At the TASK level, a near-interface V_In at the cation-terminated In$_{0.5}$Ga$_{0.5}$As(001)/Al$_2$O$_3$ interface (3.3 Å into the In0.5Ga0.5As from interface 2, the lower cation-terminated (001) face of In0.5Ga0.5As against Al2O3, at a site bonded to 4 As) (remark: one site in one model; the defect moves or rebonds away from this site; includes a wider rearrangement of the stack; not converged with the cell's size; the same calculation in HSE06 missed its lab check) shows a transition level above valence band of In0.5Ga0.5As (+3/-1) of 0.04 eV.